| compound | space group | case | method | combined contribution of all aluminum atoms to the net spin magnetisation [electrons] | combined contribution of all calcium atoms to the net spin magnetisation [electrons] | combined contribution of all germanium atoms to the net spin magnetisation [electrons] | combined contribution of all nitrogen atoms to the net spin magnetisation [electrons] |
|---|---|---|---|---|---|---|---|
| wurtzite AlN | P63mc | Ca on Al's site next to Ge on Al's site, charge +1, spin 1/2, about C1 symmetry | DFT-HSE06 | 0.00 | 0.05 | 0.00 | 0.95 |